DFT results

Ba2YZrO6 (C2/m), at a pressure of 15 GPa | DFT (LDA) (remark: doubtful: the average over energy may be far from the value at the Fermi level itself, and can even change the other way) | electronic DOS in a window of about ±0.2 eV centered on the Fermi energy 1.028 states/eV per atom
SnPb4S3Se2 (I4/mmm) | PBE0 | calculated band gap 0.83 eV
V2WSiGe5 (P1), -3.6% strain along the [010] axis, no transverse cell relaxation | PET-MAD-S 1.6 (machine-learned potential) | strain energy 19.71 meV atom⁻¹ | σ_uniaxial (tensile > 0) -13.17 GPa
Rb3TeO3F3 (R3) | SevenNet-l3i5 (machine-learned potential) | atomic volume 20.0 Å^3/atom
FeNiAu2 (P4mm) | PET-OMat-S (machine-learned potential) | ΔHf 0.05 eV atom⁻¹
NiZn (Pm-3m), in the unit cell of NiNb | OFR2 | net magnetic moment μ 0.00 μB/atom
Zr2RuGe2 (P4/mbm), +0.5% axial strain in the [110] direction | DFT-r2SCAN | atomic volume 17.5 Å^3/atom
ordered In0.625Ga0.375Se (P3m1) | rev-vdW-DF2 | atomic volume 28.1 Å^3/atom
B1 ZnO, -1.5% strain along the [111] axis, no transverse cell relaxation | HSEsol | conduction-band effective mass 0.23 m_e; vs experiment: unstrained ZnO (wurtzite, P63mc): electron mass = 0.28 m_e (isotropic)
Na2LuScTe4 (P2/m) | B1WC | atomic volume 29.0 Å^3/atom
PdCo2PtSn2 (P3m1) | DFT-PBEsol | bulk modulus B 165 GPa
CuPN2 (I-42d) | DFT-r2SCAN | strong-absorption edge at α = 10 × 10⁴ cm⁻¹ 3.501 eV | reflectance (589 nm) 19.10 % | refractive index n (λ = 589 nm) 2.552 | optical constant k at λ = 589 nm 0.000 | refractive index n (λ = 193 nm) 2.178 | optical constant k at λ = 193 nm 1.002